Simulation summary

an isolated pair of neutral Mn and Pb atoms, lowest electronic state found, spin-unrestricted by scalar-relativistic r2SCAN (remark: spin-contaminated, so the true ground state's may differ) -> net number of unpaired spins (2 Å apart) 3, net number of unpaired spins (2.2 Å apart) 3, net number of unpaired spins (2.4 Å apart) 3